First-principles data

compound	method	distance to the nearest Cu atom (at the easiest hop's saddle) [Å]	height above the clean surface's outermost atom (at the easiest hop's saddle) [Å]	Bader charge (at the easiest hop's saddle) [e]	magnitude of its Hirshfeld spin moment (at the easiest hop's saddle) [μB]
isolated Al adatom on Cu(110) under 3% biaxial tensile strain	r2SCAN+rVV10	2.32	1.06	1.11	0.00